Computed values

A two-dimensional structure of MoSSe was studied in WC, where its hole mass (harmonic mean over directions) equals 0.662 m_e.